{"compound": "Ba4SrInAl5", "space_group": "P-6m2", "method": "DFT (r2SCAN)", "colour CIELAB (L*)": 75, "colour CIELAB (a*)": 2, "colour CIELAB (b*)": 2, "colour CIELAB (C*)": 3}
{"compound": "ScRu4Sn3", "space_group": "I4/mmm", "method": "DFT (r2SCAN)", "colour CIELAB (L*)": 74, "colour CIELAB (a*)": 0.00, "colour CIELAB (b*)": 4, "colour CIELAB (C*)": 4}
{"compound": "Zr5Ir", "space_group": "C2/m", "method": "DFT (r2SCAN)", "colour CIELAB (L*)": 81, "colour CIELAB (a*)": 0.00, "colour CIELAB (b*)": 3, "colour CIELAB (C*)": 3}
{"compound": "WMnAl2", "space_group": "P4mm", "method": "DFT (r2SCAN)", "colour CIELAB (L*)": 79, "colour CIELAB (a*)": 0.00, "colour CIELAB (b*)": -2, "colour CIELAB (C*)": 2}
{"compound": "La3Rh2B2N3", "space_group": "I4/mmm", "method": "DFT (r2SCAN)", "colour CIELAB (L*)": 69, "colour CIELAB (a*)": -4, "colour CIELAB (b*)": 2, "colour CIELAB (C*)": 5}
{"compound": "PuCoBC", "space_group": "P4/nmm", "method": "DFT (r2SCAN)", "colour CIELAB (L*)": 77, "colour CIELAB (a*)": 0.00, "colour CIELAB (b*)": 6, "colour CIELAB (C*)": 6}
{"compound": "SrPd4Sn6", "space_group": "I-42m", "method": "DFT (r2SCAN)", "colour CIELAB (L*)": 82, "colour CIELAB (a*)": 0.00, "colour CIELAB (b*)": 1, "colour CIELAB (C*)": 1}
{"compound": "Hf5In3B", "space_group": "P6_3/mcm", "method": "DFT (r2SCAN)", "colour CIELAB (L*)": 76, "colour CIELAB (a*)": 1, "colour CIELAB (b*)": 1, "colour CIELAB (C*)": 1}